DFT results

rev-vdW-DF2 gives CH3OH* → CH2OH* + H* on Rh(211) precovered with 9.4 CO/nm² (1.07 nm² cell) (remark: this method missed its lab check on clean surfaces' barriers; the barrier may be far too high, as the path may not begin at the reactant's lowest pose) an intrinsic activation energy of the surface step, from the adsorbed reactant of 0.95 eV, an ETS − E(separately adsorbed products) of 0.31 eV and a difference in gas-referenced transition-state energy between the covered and clean surfaces (covered − clean) of 0.56 eV.